Calculations on PdPtSi$_{2}$ (P4/mmm) with WC yield a density of states within about 0.2 eV of the Fermi level of 0.370 states/eV per atom and a mean Fermi velocity of 8.108 10⁵ m/s.
With PBE, we obtain for PdCo$_{3}$Fe$_{4}$ (P4/mmm) a density of states within about 0.2 eV of the Fermi level of 0.969 states/eV per atom, a spin polarisation near the Fermi level of -70.14 % and a largest spin moment on one atom of 2.839 μB.
Calculations on FeSrCO$_{2}$ (P4/mmm) (-3% uniaxial strain along [001]) with PW91+U yield a density of states within about 0.2 eV of the Fermi level of 0.232 states/eV per atom, a spin polarisation near the Fermi level of 17.92 %, a largest spin moment on one atom of 3.042 μB, an energy relative to the unstrained cell of 7.290 meV/atom and a uniaxial stress, positive in tension of -6.508 GPa.
With PBEsol, we obtain for VAgLi$_{2}$O$_{4}$ (P$\bar{6}$m2) a density of states within about 0.2 eV of the Fermi level of 0.195 states/eV per atom.
With PBE, we obtain for cubic Laves phase Ir$_{2}$La (-4.5% biaxial strain in the (001) plane, other dimensions held) (remark: doubtful) a density of states within about 0.2 eV of the Fermi level of 0.493 states/eV per atom.
With LAK, we obtain for φ-In$_{2}$Ag (+1.6% biaxial strain in the (001) plane) (remark: doubtful: the k-mesh, or the interpolation on it, may be too coarse) a density of states within about 0.2 eV of the Fermi level of 0.388 states/eV per atom.
With PBE, we obtain for TiHf3C3N (R3m) (-1% biaxial strain in the (0001) plane) a density of states within about 0.2 eV of the Fermi level of 0.148 states/eV per atom, an energy relative to the unstrained cell of 4.242 meV/atom and a mean in-plane stress, positive in tension of -5.741 GPa.
Calculations on sulfur (S) (R$\bar{3}$m) with PBE+D4 yield a density of states within about 0.2 eV of the Fermi level of 0.443 states/eV per atom, a mean Fermi velocity of 14.97 10⁵ m/s and an energy relative to the Pm-3m structure of -3.46 meV/atom.
With PBE, we obtain for Ti$_{2}$NF$_{2}$Cl (Pmmm) (-1% uniaxial strain along [010]) a density of states within about 0.2 eV of the Fermi level of 0.434 states/eV per atom.
With r2SCAN, we obtain for CdSr (Pm$\bar{3}$m) a density of states within about 0.2 eV of the Fermi level of 0.688 states/eV per atom and a mean Fermi velocity of 6.306 10⁵ m/s.
With PBE, we obtain for Fe$_{2}$MnGe (Fm$\bar{3}$m) a density of states within about 0.2 eV of the Fermi level of 1.043 states/eV per atom, a mean Fermi velocity of 1.338 10⁵ m/s, a spin polarisation near the Fermi level of 94.11 % and a largest spin moment on one atom of 2.616 μB.
Calculations on ordered Mg$_{0.5}$Zn$_{0.5}$Te (R$\bar{3}$m) with vdW-DF-C09 yield a density of states within about 0.2 eV of the Fermi level of 0.231 states/eV per atom and a mean Fermi velocity of 4.298 10⁵ m/s.